Computed values

* Al2Cd2SiGeO8F2 (No. 5), -0.8% uniaxial strain along [010]: HSE06 hybrid DFT length of lattice vector a 6.452 angstrom, b lattice parameter 8.530 angstrom, c-axis lattice parameter 7.062 angstrom, theoretical density 5.170 g/cc, average nearest-neighbor distance ⟨dNN⟩ 1.805 angstrom, shortest center-to-vertex distance in the Al coordination polyhedron 1.837 angstrom
* InBiSb2Te6 (No. 5), Imm2 order with 42% unlike pairs: GGA-PBEsol length of lattice vector a 7.483 angstrom, b lattice parameter 22.50 angstrom, c-axis lattice parameter 4.411 angstrom, theoretical density 7.125 g/cc, average nearest-neighbor distance ⟨dNN⟩ 3.086 angstrom
* Mg5PrY2 (I4/mmm): GGA-PBEsol length of lattice vector a 5.267 angstrom, c-axis lattice parameter 14.82 angstrom, theoretical density 3.557 g/cc, average nearest-neighbor distance ⟨dNN⟩ 3.178 angstrom
* barium cuprate (No. 65), +0.8% uniaxial strain along [010]: r2SCAN meta-GGA length of lattice vector a 5.659 angstrom, b lattice parameter 11.66 angstrom, c-axis lattice parameter 3.715 angstrom, theoretical density 6.308 g/cc, average nearest-neighbor distance ⟨dNN⟩ 2.153 angstrom, shortest center-to-vertex distance in the Ba coordination polyhedron 2.685 angstrom
* intermetallic Ti6Mn5Al (No. 71): GGA-PBEsol length of lattice vector a 4.180 angstrom, b lattice parameter 5.989 angstrom, c-axis lattice parameter 12.60 angstrom, theoretical density 6.204 g/cc, average nearest-neighbor distance ⟨dNN⟩ 2.540 angstrom
* intermetallic Mo3Co3Cu (No. 160), at 16 GPa: GGA-PBEsol length of lattice vector a 2.587 angstrom, c-axis lattice parameter 43.60 angstrom, theoretical density 10.42 g/cc, average nearest-neighbor distance ⟨dNN⟩ 2.492 angstrom, shortest center-to-vertex distance in the Mo coordination polyhedron 2.497 angstrom, largest Mo–ligand distance in the first coordination shell 2.878 angstrom
* magnesium orthogermanate (No. 139), at 16 GPa: HSE06 hybrid DFT length of lattice vector a 3.563 angstrom, c-axis lattice parameter 10.42 angstrom, theoretical density 4.650 g/cc, average nearest-neighbor distance ⟨dNN⟩ 1.814 angstrom, average distance from the Mg site to its first coordination shell 1.864 angstrom; vs observed: Mg2GeO4 (olivine, Pnma) at ambient pressure: density = 4.029 g/cm³ (single crystal, 298 K)
* RuAuF6 (R-3): GGA-PBEsol length of lattice vector a 5.193 angstrom, c-axis lattice parameter 14.78 angstrom, theoretical density 5.946 g/cc, average nearest-neighbor distance ⟨dNN⟩ 1.951 angstrom